Calculations on Os on Al's site in wurtzite AlN (P63mc) (net spin 1 μB at charge 0 and 2 μB at charge -1) with DFT (r2SCAN) (remark: such energies were too low in their lab check) yield a vertical PL energy, conduction band electron captured by the defect at q = 0 of 0.89 eV, a vertical photoionisation energy for electron release from charge state -1 of 2.21 eV, a vertical transition energy for radiative hole capture, initial charge state -1 of 2.70 eV and a vertical excitation energy from the VBM to the defect level, initial charge state 0 of 4.01 eV.

Calculations on a Si interstitial (Si$_{i}$) in ordered Mg$_{0.5}$Zn$_{0.5}$Se (P$\bar{4}$m2) (atomically ordered alloy) with hybrid DFT (HSE06) (remark: the guest may have taken a host atom's site) yield a nearest-neighbour distance d$_{NN}$ of Si (neighbour: Se), charge +4 of 2.28 angstrom.

With ωB97M-V//ωB97X-D3(BJ), we obtain for the gas-phase dissociative electron attachment e⁻ + WCl5(NHtBu) → WCl4(NHtBu) + Cl⁻ (remark: not checked against measurements; far from the other functionals) a thermodynamic threshold (T = 0 K) of -1.82 eV.

Calculations on an In atom (bonded to 6 O at 2.10 to 2.33 Å) in amorphous indium-zinc oxide (5:1 In:Zn) (defect-free quenched configuration #7) with LAK on r2SCAN geometries (remark: such values missed their lab check, which had only other elements; a learned potential made the glass) yield a ¹¹⁵In nuclear quadrupole coupling constant (C_Q) of -164 MHz.

With DFT (r2SCAN), we obtain for an O atom (bonded to 1 In and 2 Ga; 3.50 Å from the defect) at an O vacancy (charge +2; the missing O was bonded to 1 Ga and 2 Zn; nearest metals Ga at 2.2 Å, Zn at 2.4 Å, Zn at 2.6 Å, Ga at 3.2 Å and Ga at 3.5 Å) in amorphous In-Ga-Zn oxide (In:Ga:Zn = 1:4:1) (remark: not checked against measurements; a learned potential made the glass; includes a lasting rearrangement of the glass; without the cell's charged background, about 0.2 eV higher per unit of positive charge; with the core hole its sign may differ) an initial-state O 1s core-level binding energy shift relative to the O average in the defect-free film of 0.25 eV and an initial-state contribution to the O 1s binding energy shift, referenced to the same atom with no defect present of 0.05 eV.

Calculations on H$_{2}$O + Si(OH)$_{3}$(OSi(OSiH$_{3}$)$_{3}$) → Si(OH)$_{4}$ + Si(OH)(OSiH$_{3}$)$_{3}$ (in water) (in pure water, 1 M undissociated molecules, continuum solvation only) with r2SCAN-D4/SMD//B3LYP-D4 (remark: checked against only a few measurements) yield a Gibbs free energy change for the reaction at 25 °C of 3.6 kJ mol⁻¹.

With rev-vdW-DF2 on r2SCAN+rVV10 geometries, we obtain for the reaction Si-O + CH3OH → Si-OCH3 + H-O of one molecule with one Si-O bond in amorphous SiOCN network in which 11% of the atoms are hydrogen (simulation cell Si$_{40}$O$_{40}$N$_{18}$C$_{10}$H$_{14}$) (for one 1.63 Å Si–O bond chosen for its low-energy transition state, attacked Si coordinated by 4 O, leaving O by 2 Si, Si–O–Si angle 156°) (remark: the same calculation in r2SCAN+rVV10 missed its lab check on reaction energies; the glass is a bond-switching model) a reaction energy relative to the gas-phase molecule and the pristine glass (negative = exothermic) of -0.71 eV.

Calculations on the gas-phase dissociation TeCl(OtBu)⁻ → Te(OtBu) + Cl⁻ with ωB97M-V//ωB97X-D3(BJ) (remark: not checked against measurements) yield an energy of dissociation at 0 K of 1.08 eV.